DFT results

- amorphous In-Zn oxide (In:Zn = 1:2), Zn atom (bonded to 4 O; to 5 O without the defect; 3.58 Å from the defect) at an O vacancy holding two H (charge 0; as two H on metals; the missing O was bonded to 2 In and 1 Zn; nearest metals Zn at 1.8 Å, In at 1.9 Å, In at 2.4 Å, In at 3.1 Å and Zn at 3.6 Å): LAK on r2SCAN geometries (remark: such values missed their lab check; a learned potential made the glass) C_Q (e²qQ/h) of ⁶⁷Zn -17.7 MHz
- IrSi in Pnma, Mg diffusing by the vacancy mechanism, substitutional on the Si site, paired with a Si vacancy, b < a < c setting, chemical potentials limited by the elemental phases or spontaneous vacancy formation, competing compounds neglected: optB86b-vdW on r2SCAN geometries (remark: the same calculation in r2SCAN missed its lab check; an upper bound; diffusion in real samples may be far faster) activation energy for diffusion including vacancy formation in the iridium-rich limit 3.13 eV, activation energy for diffusion including vacancy formation in the silicon-rich limit 4.43 eV
- (0001) face of beta-Si<sub>3</sub>N<sub>4</sub> carrying 6.0 NH<sub>2</sub> sites and 6.0 NH sites per nm², band of the rock of NH2 bonded to Si (the highest in wavenumber of 3 such; one mode per cell) at the reacting site before the step N-H* + N-Hf(NH2)3* → (N)2Hf(NH2)2* + NH3 (earlier: HfCl4 binds at N-H and loses Cl as HCl, then NH3 replaces the grafted group's Cl with NH2, releasing HCl (three times)), 1.5 nm² supercell: r2SCAN+rVV10 band composition (share of the assigned motion) 68 %
- bare Ru(0001), band of the bend of CH bonded to two C and Ru (mixed with the bend of NH bonded to C and Ru; the 3rd highest in wavenumber of 7 such; one mode per cell) at the reacting site after the step aniline → NHPh* + H* (aniline dissociates at a bond to H), 1.0 nm² cell: GGA-PBEsol (remark: not checked against measurements; the product may have lower forms) I<sub>IR</sub> per cell (E ⊥ surface) 0.5 km/mol
- baddeleyite-type HfO<sub>2</sub>, H<sub>i</sub>-Nb<sub>Hf</sub> associate, lowest-energy structure taken separately for each charge: DD-r2SCAN (remark: the supercell may bias an open shell's anisotropy; not checked against measurements) biaxial strain coefficient of the formation energy ((001) plane, tensile strain positive) in charge state -1, Fermi energy at the valence-band maximum -100 meV/%, slope of defect formation energy vs. tensile strain, uniaxial stress along [100], charge -1, Fermi level at the valence band edge -69 meV/%
- pristine (0001) facet of α-phase Al<sub>2</sub>O<sub>3</sub>, N atom (bonded to H and 2 C, and to Al of the surface) of intact adsorbed HNEtMe, coverage = 0.73/nm2: r2SCAN ΔSCF on r2SCAN+rVV10 geometries (remark: not checked against measurements) core-level N 1s binding-energy shift (relative to N bonded to H and 2 C in gaseous HNEtMe) 1.43 eV, initial-state part of the N 1s shift (relative to N bonded to H and 2 C in gaseous HNEtMe) 2.50 eV, final-state (screening) part of the N 1s shift (relative to N bonded to H and 2 C in gaseous HNEtMe) -1.07 eV
- clean (111) surface of platinum, C atom (bonded to 3 H and C; one of 2 alike) of intact adsorbed iPrOH, coverage = 0.94/nm2: r2SCAN on r2SCAN+rVV10 geometries Bader atomic charge q(C) in the electronic ground state 0.03 e, Q<sub>Bader</sub> of C (final state, incl. core-hole charge) -1.12 e, Bader electron gain ΔN of the adsorbate in response to core ionization (overestimates the transferred charge) 0.28, spread of the C 1s initial-state shifts across like atoms (highest minus lowest) 0.28 eV
- bare α-quartz SiO2(0001), closed by siloxane bridges, etch step (*O)2SiF2 + H2O(g) → (*O)SiF2(OH) + *OH (H2O breaking the Si-O back bond; once the site has reacted with 2 HF), surface unit cell of 1.44 nm²: RPBE//r2SCAN+rVV10 (remark: not checked against measurements) reactant adsorption energy before reaction (negative means binding) 0.02 eV, reaction energy referenced to the separated reactants 0.18 eV, reaction energy relative to the separated reactants, at the most favorable site found -0.07 eV